Computed values

When AlMoCo4 (#216) is calculated with PET-OMat-S (machine-learned potential), the bulk modulus K is 207 GPa. When In4Al3P3As4 (R3m) is calculated with PET-OMat-S (machine-learned potential), the bulk modulus K is 60 GPa. When B4PN3 (P-43m) is calculated with PBE+D3(BJ), the bulk modulus K is 281 GPa. We ran LDA on Au and found that its bulk modulus K is 191 GPa. In the lab, it shows a bulk modulus of 173.2 GPa (298 K, isothermal). When hexagonal WC (#187) (on the lattice of WN) is calculated with MACE-MPA-0 (machine-learned potential), the bulk modulus K is 593 GPa. Experiment gives unstrained WC (α-WC, P-6m2) a bulk modulus of 443 GPa. When Pd2GeSi (#11) is calculated with PET-OMat-S (machine-learned potential), the bulk modulus K is 133 GPa. We ran r2SCAN+D3(BJ)-ATM on rutile HfO2 and found that its bulk modulus K is 230 GPa. Experiment gives HfO2 (PbCl2 type, Pnma) a bulk modulus of 340 GPa. When Ru (Fm-3m) is calculated with PBE, the bulk modulus K is 311 GPa. As measured, Ru (hcp, P63/mmc) has a bulk modulus of 320.8 GPa. When CoPt2NiSi4 (#6) is calculated with MACE-MPA-0 (machine-learned potential), the bulk modulus K is 176 GPa. When Rb3K3Ag2O2 (#99) is calculated with MACE-MPA-0 (machine-learned potential), the bulk modulus K is 13 GPa. When LiAgCl2 (P3m1) is calculated with PET-OMat-S (machine-learned potential), the bulk modulus K is 24 GPa. When InGaNAs (#156) is calculated with PET-OMAD-S+D3(BJ) (machine-learned potential), the bulk modulus K is 92 GPa.